DFT results

According to PET-MAD-S 1.6 (machine-learned potential), YSc₄GaN₆ (Cmmm) has a ΔHf of -1.76 eV atom⁻¹.
At the MACE-MPA-0 (machine-learned potential) level, fluorite-type PtSn₂ shows a ΔHf of -0.47 eV atom⁻¹.
According to PBE+D3(BJ), AlBNAs (P6̄m2) has a ΔHf of -0.17 eV atom⁻¹.
According to GGA-PBEsol, In₂GaAlP₄ (R3m) has a ΔHf of -0.31 eV atom⁻¹.